Simulation summary

Calculations on a Ni_Zr center in monoclinic zirconia (charge 0, spin 1, about C1 symmetry, nucleus: Ni with 6 O at 1.86 to 2.18 Å, part of the defect and with the most spin) with HSE06 (remark: transition-metal guests' couplings missed their lab check; a lower, rearranged state exists; much of the isotropic part may be the PAW potential's error; the orbital term is left out, and may be large) yield a smallest-magnitude principal value of the ⁶¹Ni hyperfine tensor of -47.6 MHz, an intermediate-magnitude principal value of the ⁶¹Ni hyperfine tensor of 48.6 MHz, a largest-magnitude eigenvalue of the nickel-61 hyperfine coupling tensor of 59.3 MHz and a core-polarization contribution to the ⁶¹Ni isotropic hyperfine coupling constant of 51.5 MHz.